pyrochlore scandium disilicate (space group No. 227), tin substituting for scandium, 1 in 8 by DFT (r2SCAN) => lattice parameter a 9.338 Å, average bond length at the dopant site (2 nearest neighbors) 2.087 Å, volume change per atom 1.212 %
Rb2MnBr4 (space group I4/mmm), Cl substituting for Br (next to 1 Mn), 1 in 16 by DFT (r2SCAN) => lattice parameter a 5.333 Å, unit cell dimension c 16.88 Å, average distance from the dopant site to its nearest neighbor 2.481 Å, volume change per atom -0.540 %